## PtRhVNb [Pmmm]
r²SCAN results
field gradient Vzz (Rh): 0.89 ×10²¹ V/m²
field gradient's asymmetry (Rh): 0.17
field gradient Vzz (Pt): -3.95 ×10²¹ V/m²
field gradient's asymmetry (Pt): 0.33